## Ni6In2SnSb (space group #187), (11-20)-oriented surface, film 8.3 angstroms in thickness
PBEsol results
surface energy γ: 1.29 J m-2

## Ta4AuSiC2 (space group #187), (11-20)-oriented surface, film 6.3 angstroms in thickness
PBEsol results
surface energy γ: 2.77 J m-2

## Ta2Nb2CN3 (space group #164), (11-20)-oriented surface, film 7.7 angstroms in thickness
PBEsol results
surface energy γ: 2.71 J m-2

## LaAg2Zn2 (space group #139), (100)-oriented surface, film 6.4 angstroms in thickness
HSE12s results
remark: doubtful: it includes the strain energy of another functional's geometry
surface energy γ: 0.89 J m-2